Computed values

Q: What does r²SCAN give for Mg6Cu2In in Immm?
A: The ε2 at 3 eV excluding the intraband (Drude) term is 5.2 and the ε2 at 5 eV excluding the intraband (Drude) term is 1.8.